Simulation summary

GGA-PBEsol run on Co2 V2 Zr1 (No. 139) finished: DOS within ~0.2 eV of EF = 0.833 states/eV per atom, mean ρ0 × λ over crystal directions = 27.58 10⁻¹⁶ Ω m², product of resistivity and electron mean free path in the ab plane = 23.85 10⁻¹⁶ Ω m², c-axis resistivity–mean free path product = 40.16 10⁻¹⁶ Ω m², polycrystalline shear modulus in the Voigt-Reuss-Hill approximation = 45.14 GPa, Hill-averaged Young's modulus = 124.6 GPa
GGA-PBE run on Na2CoNiO4 (P-3m1) finished: DOS within ~0.2 eV of EF = 0.382 states/eV per atom, spin polarization P close to the Fermi level = 77.60 %, maximum local spin moment = 0.773 μ_B
WC run on Ce3 Sn1 (No. 221) finished: DOS within ~0.2 eV of EF = 3.188 states/eV per atom, average Fermi velocity = 1.394 10⁵ m/s, spin polarization P close to the Fermi level = 39.36 %, maximum local spin moment = 0.718 μ_B
revTPSS run on AlB2-type tantalum diboride finished: DOS within ~0.2 eV of EF = 0.333 states/eV per atom, average Fermi velocity = 8.771 10⁵ m/s
GFN1-xTB (tight binding) run on C1 Si7 (No. 156), at 1.5 GPa finished: DOS within ~0.2 eV of EF = 0.047 states/eV per atom
WC run on Al3 Au3 Ni2 (No. 99) finished: DOS within ~0.2 eV of EF = 0.382 states/eV per atom
SCAN run on Hf1 N3 Nb1 Ta1 (No. 38) finished: DOS within ~0.2 eV of EF = 0.409 states/eV per atom
GGA-PBEsol run on CaRuO2S (P4/mmm), on the lattice of SrRuO2S finished: DOS within ~0.2 eV of EF = 0.636 states/eV per atom, spin polarization P close to the Fermi level = 14.35 %
RPBE run on S1 Te1 Ti1, atomically thin sheet, +2% biaxial strain in its plane (remark: doubtful) finished: DOS within ~0.2 eV of EF = 0.302 states/eV per atom
SCAN run on Ge1 Si1 V1 (No. 43) finished: DOS within ~0.2 eV of EF = 0.533 states/eV per atom
GGA-PBE run on Hf3 Si2 (No. 194) finished: DOS within ~0.2 eV of EF = 0.569 states/eV per atom
GGA-PBEsol run on Hf1 O6 Ti1 V1 (No. 156) finished: DOS within ~0.2 eV of EF = 0.301 states/eV per atom, spin polarization P close to the Fermi level = 100 %, maximum local spin moment = 0.998 μ_B
LDA (VWN) run on MgZr2N3Cl (P4/mmm) (remark: doubtful) finished: DOS within ~0.2 eV of EF = 0.128 states/eV per atom
GGA-PBE run on Cd3 Ge1 S4 (No. 160) finished: DOS within ~0.2 eV of EF = 0.102 states/eV per atom
GGA-PBE run on C3 Hf1 Ta1 V1 (No. 156) finished: DOS within ~0.2 eV of EF = 0.289 states/eV per atom
GGA-PBEsol run on silver arsenide (No. 25), -1% biaxial strain in the (001) plane finished: DOS within ~0.2 eV of EF = 0.305 states/eV per atom, average Fermi velocity = 7.627 10⁵ m/s, energy relative to the unstrained structure = 1.320 meV per atom, average in-plane normal stress (+ tensile, − compressive) = -1.121 GPa
revPBE run on Ag1 S2 Zr1 (No. 160) finished: DOS within ~0.2 eV of EF = 0.436 states/eV per atom, average Fermi velocity = 4.444 10⁵ m/s
GGA-PBEsol run on Fe1 Pd1 Pt1 (No. 156) (remark: not the ground state) finished: DOS within ~0.2 eV of EF = 0.791 states/eV per atom, average Fermi velocity = 4.517 10⁵ m/s, spin polarization P close to the Fermi level = -51.81 %, maximum local spin moment = 2.979 μ_B
GGA-PBEsol run on ZnLiAl (P4mm) finished: DOS within ~0.2 eV of EF = 0.354 states/eV per atom, average Fermi velocity = 9.139 10⁵ m/s
RPBE run on As2 Co1 Mn1 Sr1 (No. 119), -1.6% biaxial strain in the (001) plane (remark: doubtful) finished: DOS within ~0.2 eV of EF = 0.668 states/eV per atom, spin polarization P close to the Fermi level = -23.97 %, maximum local spin moment = 2.216 μ_B
PBEsol+SOC run on Cu2 P2 Zr1 (No. 164), -1.2% uniaxial strain along [0001] finished: DOS within ~0.2 eV of EF = 0.139 states/eV per atom
r2SCAN meta-GGA run on C2 Nb1 Pb1 (No. 164) finished: DOS within ~0.2 eV of EF = 0.334 states/eV per atom
PBE+D3(BJ) run on ordered MnSe0.25Te0.75 (No. 99), on the lattice of Fe4SeTe3 finished: DOS within ~0.2 eV of EF = 0.761 states/eV per atom, spin polarization P close to the Fermi level = 57.86 %, maximum local spin moment = 1.657 μ_B
GGA-PBE run on hcp gold (No. 194) finished: DOS within ~0.2 eV of EF = 0.305 states/eV per atom, average Fermi velocity = 12.97 10⁵ m/s, polycrystalline shear modulus in the Voigt-Reuss-Hill approximation = 24.03 GPa, Hill-averaged Young's modulus = 68.13 GPa, ΔE vs. FCC = 2.80 meV per atom, ν_VRH = 0.417; vs measured: Au (fcc, Fm-3m): Young's modulus = 80 GPa (293 K); Au (phase not stated): shear modulus = 27.4 GPa (78 K, wire, torsional oscillation), Poisson's ratio = 0.42 (rolled, annealed)